Simulation summary

formula & case & functional & remark & initial-state In 1s core-level binding energy shift relative to the In average in the defect-free film [eV] & initial-state contribution to the In 1s binding energy shift, referenced to the same atom with no defect present [eV] \\
\hline
amorphous In-Ga oxide (In:Ga = 3:1) & In atom (bonded to 5 O; 3.77 Å from the defect) at an O vacancy (charge 0; the missing O was bonded to 3 In; nearest metals In at 1.7 Å, In at 2.0 Å, In at 2.1 Å, In at 3.7 Å and In at 3.7 Å) & r2SCAN & not checked against measurements; a learned potential made the glass; the structure isn't a minimum in HSE06; it may ionize in a larger cell; with the core hole its sign may differ & 0.10 & 0.06 \\